Simulation summary

PAsO$_4$ (Pnma, orthorhombic), 2D sheet, thickness of 2 layers
functional: rev-vdW-DF2
remark: doubtful
average electron effective mass: 1.07 m0

NaLiTaNbO$_6$ (R3, rhombohedral)
functional: DFT (PBE)
average electron effective mass: 1.41 m0

Cu$_3$TaSeS$_3$ (R3m, rhombohedral)
functional: DFT (r2SCAN)
average electron effective mass: 1.18 m0

KLaTi$_2$O$_6$ (I$\bar{4}$2m, tetragonal)
functional: AM05
average electron effective mass: 0.98 m0

Si$_3$GeCSn (P1, triclinic)
functional: DFT (PBEsol)
remark: doubtful: the gap is so narrow that the bands may be inverted
average electron effective mass: 0.22 m0

CdZn$_3$S$_3$Se (R3m, rhombohedral)
functional: r2SCAN+rVV10
average electron effective mass: 0.17 m0

sulvanite-type copper tantalum selenide (P$\bar{4}$3m, cubic)
functional: DFT (PBEsol)
average electron effective mass: 1.07 m0

MgCdCl2Br2 (Cm)
functional: RPBE+D3
average electron effective mass: 0.41 m0

Ga2AlPAs2 (P3m1)
functional: PBE+D3(BJ)
average electron effective mass: 0.08 m0

Sn4S7Se (Cm)
functional: PBE+D3
remark: doubtful
average electron effective mass: 0.37 m0

HfZrTi$_2$O$_8$ (C222, orthorhombic)
functional: DFT (PBEsol)
average electron effective mass: 0.74 m0

2H-molybdenum ditelluride (P6$_3$/mmc, hexagonal), 2D sheet, thickness of 3 layers
functional: LDA (VWN)
average electron effective mass: 0.54 m0